Calculated properties

At the WC level, a neutral Hf vacancy in Ti2HfNb2C5 (R3m) (40-atom cell) shows a density of states within about 0.4 eV of the Fermi energy of 0.290 states/eV per atom.

According to r²SCAN+D3(BJ), a neutral Se vacancy (site 2 of 3) in WSe6ICl6 (P-1) (28-atom cell, from the pure elements) has a formation energy E_f of 0.4 eV.